DFT results

| Crystal | Symmetry | Functional | D(E) averaged from about 0.2 eV below to about 0.2 eV above E_F [states/eV per atom] |
|---|---|---|---|
| Cr4Ga | #87 | LAK | 0.651 |